Simulation summary

Task: estimate the PBEsol on HSE06 geometries result for N on the O site neighboring Ta on the Zr site in monoclinic ZrO2 (q = -1, S = 1/2, 4-fold coordinated O site with a mean Zr–O distance of 2.21 Å, approximate C1 symmetry).
Answer: net unpaired spin on all nitrogen atoms combined 0.03 electrons, net unpaired spin on all oxygen atoms combined 0.25 electrons, net unpaired spin on all tantalum atoms combined 0.41 electrons and net unpaired spin on all zirconium atoms combined 0.31 electrons

Task: estimate the PBEsol on HSE06 geometries result for N on the O site neighboring N on the O site in rutile SnO2 (q = +1, S = 1/2, approximately C1 symmetry) (remark: this charge is never the stable one).
Answer: net unpaired spin on all nitrogen atoms combined 0.78 electrons, net unpaired spin on all oxygen atoms combined 0.16 electrons and net unpaired spin on all tin atoms combined 0.05 electrons

Task: estimate the r²SCAN on HSE06 geometries result for a N antisite on the O site neighboring a N antisite on the O site in sinoite (Si2N2O) (+1 charge state, S = 1/2, symmetry close to Cs).
Answer: net unpaired spin on all nitrogen atoms combined 0.96 electrons, net unpaired spin on all oxygen atoms combined 0.01 electrons and net unpaired spin on all silicon atoms combined 0.03 electrons